Computed values

With r2SCAN on HSE06 geometries, we obtain for an Os-on-Ga substitution (Os_Ga) in zincblende GaP in F-43m (charge 0, spin 1/2, about C3v symmetry, nucleus: P with 4 Ga at 2.36 Å, 6.0 Å from the atom with the most spin, mean of 3 alike) (remark: the isotropic part lacks core polarization) an isotropic ³¹P hyperfine coupling a of 67.1 MHz and an axial ³¹P hyperfine coupling b (A∥ = a + 2b) of 6.53 MHz.